Calculated properties

ωB97M-V/SMD//B3LYP-D4 gives the aqueous etch step in which OH⁻ breaks the Si-O bond of the Si(OH)3-OSi(CH3)3 cluster (a model for a silylated oxide or low-k layer) (plus 3 explicit H2O, etchant conc. 1 M, proceeding associatively) (remark: this method missed its lab check; the change with temperature is unreliable) a Gibbs free energy of activation ΔG‡ at 80 °C for the greatest climb from the reactants or any previously reached minimum of 52.9 kJ mol⁻¹ and a decadic logarithm of the Eyring–Polanyi rate per bond in s⁻¹ at 80 °C with etchant at 1 mol dm⁻³ of 5.0.
ωB97M-V/SMD//B3LYP-D4 gives Si–Br bond scission via acid hydrolysis with H3O⁺(aq) in the post-halogen-etch silicon model cluster Si(SiH3)3–Br (no further explicit waters, etchant at 1 mol/L, direct path with no adduct) (remark: this method missed its lab check; the change with temperature is unreliable; with so few waters the barrier may be far off) a Gibbs free energy of activation ΔG‡ at 80 °C for the greatest climb from the reactants or any previously reached minimum of 206.1 kJ mol⁻¹, a decadic logarithm of the Eyring–Polanyi rate per bond in s⁻¹ at 80 °C with etchant at 1 mol dm⁻³ of -17.6, a Gibbs free energy of activation ΔG‡ at 160 °C for the greatest climb from the reactants or any previously reached minimum of 216.6 kJ mol⁻¹ and a decadic logarithm of the Eyring–Polanyi rate per bond in s⁻¹ at 160 °C with etchant at 1 mol dm⁻³ of -13.2.
ωB97M-V/SMD//B3LYP-D4 gives B–O scission by aqueous F⁻ in borosilicate glass modeled as the BF2–OSi(OH)3 cluster (plus 3 explicit H2O, etchant conc. 1 M, proceeding associatively) (remark: this method missed its lab check; the change with temperature is unreliable; the vibrations don't confirm a saddle) an effective activation Gibbs energy at 80 °C (maximum rise above the lowest preceding minimum, reactants and off-path minima included) of 96.0 kJ mol⁻¹ and a decadic logarithm of the Eyring–Polanyi rate per bond in s⁻¹ at 80 °C with etchant at 1 mol dm⁻³ of -1.3.
ωB97M-V/SMD//B3LYP-D4 gives the aqueous cleavage of the Si-O bond of Si-OH at a corner of the cube Si8O12, whose other corners bear H (a cluster model of SiO2) by OH⁻ (plus 3 explicit H2O, etchant conc. 1 M, proceeding associatively) (remark: this method missed its lab check; the change with temperature is unreliable) a Gibbs free energy of activation ΔG‡ at 80 °C for the greatest climb from the reactants or any previously reached minimum of 66.3 kJ mol⁻¹ and a decadic logarithm of the Eyring–Polanyi rate per bond in s⁻¹ at 80 °C with etchant at 1 mol dm⁻³ of 3.1.
ωB97M-V/SMD//B3LYP-D4 predicts that the reaction SiH(NH2)2-SiH3 + HF in water that cleaves the Si-Si bond (cluster model of Si-rich nitride) (plus 3 explicit H2O, etchant conc. 1 M, proceeding associatively) (remark: this method missed its lab check; the change with temperature is unreliable; probably overstates the barrier, as another protonated group would leave first) has a Gibbs free energy of activation ΔG‡ at 80 °C for the greatest climb from the reactants or any previously reached minimum of 62.1 kJ mol⁻¹ and a decadic logarithm of the Eyring–Polanyi rate per bond in s⁻¹ at 80 °C with etchant at 1 mol dm⁻³ of 3.7.
ωB97M-V/SMD//B3LYP-D4 gives the aqueous cleavage of the Si-O bond of Si(C(CH3)3)(OH)2-OSiH3 (a cluster model of a low-k film or a silane's monolayer) by water (helped by H3PO4) (plus 3 explicit H2O, etchant conc. 1 M, proceeding associatively) (remark: this method missed its lab check; the change with temperature is unreliable) a Gibbs free energy of activation ΔG‡ at 80 °C for the greatest climb from the reactants or any previously reached minimum of 127.0 kJ mol⁻¹, a decadic logarithm of the Eyring–Polanyi rate per bond in s⁻¹ at 80 °C with etchant at 1 mol dm⁻³ of -5.9, a Gibbs free energy of activation ΔG‡ at 160 °C for the greatest climb from the reactants or any previously reached minimum of 144.4 kJ mol⁻¹ and a decadic logarithm of the Eyring–Polanyi rate per bond in s⁻¹ at 160 °C with etchant at 1 mol dm⁻³ of -4.5.
ωB97M-V/SMD//B3LYP-D4 predicts that the aqueous oxidation of the Si-B bond of SiH2(OH)-BH3⁻ (a cluster model of boron-doped silicon) by H2O2 with F⁻ (concerted oxidation pathway, 3 extra explicit waters, 1 mol L⁻¹ pre-associated etchant) (remark: this method missed its lab check; the change with temperature is unreliable; continuum solvation is poor at so high a charge) has a Gibbs free energy of activation ΔG‡ at 80 °C for the greatest climb from the reactants or any previously reached minimum of 142.2 kJ mol⁻¹ and a log₁₀(k_TST/s⁻¹) per bond (80 °C, [preassociated etchant] = 1 M) of -8.2.
ωB97M-V/SMD//B3LYP-D4 gives the Si-O bond cleavage of cluster Si(CH2NH2)(OH)2-OSiH3 (modelling a low-k film or a silane monolayer) by aqueous HF with H3O⁺ (3 additional explicit water molecules, 1 M preassociated etchant, associative pathway) (remark: this method missed its lab check; the change with temperature is unreliable) a Gibbs free energy of activation ΔG‡ at 80 °C for the greatest climb from the reactants or any previously reached minimum of 28.2 kJ mol⁻¹ and a log₁₀(k_TST/s⁻¹) per bond (80 °C, [preassociated etchant] = 1 M) of 8.7.